Simulation summary

## SnAgGe (F-43m)
SOGGA results
formation energy per atom: 0.1 eV per atom

## Bi1 Ce2 N1 (P4/nmm, #129)
GGA-PBEsol results
formation energy per atom: -1.1 eV per atom

## Ir1 Ru2 W1 (Cmcm, #63)
r²SCAN results
e-ph coupling constant: 0.360
conduction-electron mean free path at 300 K: 8.434 nm

## Al3 Co1 Sc3 Sn2 (P-62m, #189)
r²SCAN results
ρ_ab (phonon-limited, 300 K): 25.67 micro-ohm cm
phonon-limited electrical resistivity ρ_c at 300 K: 32.00 micro-ohm cm
e-ph coupling constant: 0.211
conduction-electron mean free path at 300 K: 9.729 nm